Simulation summary

r2SCAN+rVV10 run on bare W(110), reaction F* + SiMe3* → SiMe3F (ligand's removal by a reducing agent's fragment; following SiMe3F → SiMe3* + F*; the grafted Si is bonded to three W of the surface), 1.13 nm² cell finished: d(Si–F) at the TS (bond formed) = 2.54 angstrom, TS bond length r(Si–W), shortest of 3 bonds broken in the reaction = 2.45 angstrom, TS bond length r(Si–W), longest of 3 bonds broken in the reaction = 4.08 angstrom, R(F-W) in the transition-state geometry, shorter of the two bonds broken = 3.19 angstrom, transition-state interatomic distance of the F–W bond broken in the reaction, larger of two values = 4.49 angstrom, R(C-W) in the transition-state geometry, shorter of the two bonds broken = 2.53 angstrom
a collision-limit estimate on CCSD(T)//PBE0-D3(BJ) run on gas-phase reaction BMe2(OAc) → BMe2 + OAc (remark: not checked against measurements; the program warned about an electronic state) finished: common logarithm of an upper bound on the high-pressure-limit rate constant in s⁻¹ at 200 °C = -41.4, common logarithm of an upper bound on the high-pressure-limit rate constant in s⁻¹ at 300 °C = -30.6, common logarithm of an upper bound on the high-pressure-limit rate constant in s⁻¹ at 400 °C = -23.0
DD-r2SCAN run on monoclinic InGaZnO₄ (P2/m), defect pair of a Hf dopant on an In site and a Ga vacancy (Hf_In–V_Ga), with its cations ordered, on the In site with 6 O neighbours at a mean 2.19 Å, net spin 1 μB at charge +1 and 2 μB at charge 0, in a metastable form at charge +1 (remark: may be a broken-symmetry spin state; one charge is never the lowest (negative U); such values missed their lab check) finished: PL FWHM (0 K, electron capture, initial charge +1) = 0.50 eV
HSE06 run on tetragonal ZrSiO₄ (I4₁/amd), oxygen divacancy (V_O–V_O), charge -1, spin 1/2, about C2 symmetry, nucleus: Si with 3 O at 1.68 to 1.69 Å, 3.32 Å from the atom with the most spin, mean of 2 alike (remark: this charge is never the stable one; the isotropic part lacks core polarization) finished: ²⁹Si HFC Axx (principal value of smallest magnitude) = 41.9 MHz, median-magnitude eigenvalue of A(²⁹Si) = 43.9 MHz, silicon-29 hyperfine interaction along the principal axis of strongest coupling = 47.5 MHz
PBEsol ΔSCF on r2SCAN+rVV10 geometries run on hydroxylated monoclinic HfO₂(-111) slab carrying 2.3 terminal OH groups, 2.3 bridging OH groups and 2.3 H₂O molecules per square nanometer of surface, surface O atom (bonded to 2 H and Hf; donating an H bond to Cl; 0.2 Å above the adsorbate-free surface's top heavy atom) beside reacted HCl (split into Cl (on Hf) and H (on O)), coverage 0.76 per nm² (remark: its lab check passed, but had no case like this; other products may be lower) finished: BE(O 1s) relative to E_vac of the surface prior to adsorption (single-line experimental calibration) = 538.44 eV, O 1s relative binding energy (substrate line set to zero) = 3.56 eV
r2SCAN run on amorphous indium gallium zinc oxide with an atomic ratio of In:Ga:Zn = 5:1:6, Zn atom (bonded to 5 O; 3.65 Å from the defect) at interstitial H (charge -1; as a hydroxyl; nearest metals Zn at 2.2 Å, Zn at 2.4 Å, In at 2.5 Å, Zn at 2.7 Å and In at 2.7 Å) (remark: such values missed their lab check; a learned potential made the glass; it may ionize in a larger cell; metals trap two of the electrons, and in HSE06 such forms are almost never as stable as charge +1) finished: QCC C_Q for Zn-67 = 25.2 MHz, electric-field-gradient (EFG) asymmetry η = 0.38
HSE06 run on 4H-SiC (P6₃mc), defect pair of C on the Si site and Si on the C site (C_Si–Si_C), 4H polytype, charge +1, spin 1/2, on the hexagonal site of C and the quasi-cubic site of Si, about Cs symmetry, nucleus: Si with 1 C at 1.84 Å and 3 Si at 2.21 to 2.27 Å, part of the defect and with the most spin (remark: the isotropic part lacks core polarization) finished: ²⁹Si HFC Axx (principal value of smallest magnitude) = 29.2 MHz, median-magnitude eigenvalue of A(²⁹Si) = 32.4 MHz, silicon-29 hyperfine interaction along the principal axis of strongest coupling = -104 MHz
B3LYP-D4/C-PCM run on the aqueous oxidation of the Ge-H bond of GeH(SiH3)2-H (a cluster model of SiGe) by H2O2 with F⁻, 3 further explicit waters, etchant at 1 mol/L, its parts already together, one-step oxidation (remark: this method missed its lab check; B3LYP-D4 and ωB97M-V disagree, so the saddle may be misplaced; ωB97M-V's barriers for Ge and SiGe are far above those from measured etch rates) finished: free energy difference at 25 °C between the two points that fix the ωB97M-V barrier (upper minus lower) = 120.7 kJ mol⁻¹
ωB97M-V//ωB97X-D3(BJ) run on product complex of the gas-phase protolysis Rh(C2H4)2Cp + PH3 → Rh(C2H4)2(PH2) + CpH, singlet (remark: not checked against measurements) finished: H_rel (298 K, separated reactants as zero) = 39.1 kJ mol⁻¹
HSE06 run on Lu substituting for W in free-standing monolayer 2H-WS₂ (remark: a lower bound, as the guest's own compounds aren't counted; not checked against measurements) finished: formation enthalpy of the neutral defect, ΔHf(q = 0), W-rich, Lu chemical potential set by hcp Lu = 0.96 eV, formation enthalpy of the neutral defect, ΔHf(q = 0), S-rich, Lu chemical potential set by hcp Lu = -1.78 eV
ωB97M-V//ωB97X-D3(BJ) run on Cr(CO)₄(PF₃) + CO dissociation channel of the isolated Cr(CO)₅(PF₃) molecule (remark: not checked against measurements) finished: 0 K bond dissociation energy = 1.70 eV
r2SCAN ΔSCF on r2SCAN+rVV10 geometries run on bare Si(100), with buckled dimers (p(2×2)), Ti atom (in C6H18N3Ti; bonded to 3 N, and to Si of the surface) of the adsorbed product of the step Ti(NMe2)4 → Ti(NMe2)3* + NMe2*, coverage 0.85 per nm² (remark: its lab check passed, but had no case like this; its calibration, in a metal, may not carry over; the product may have lower forms; less sure, as electrons probably drifted into a level that the hole pulls down; less sure for a transition metal in a compound) finished: BE(Ti 2p3/2) relative to E_vac of the surface prior to adsorption (single-line experimental calibration) = 460.70 eV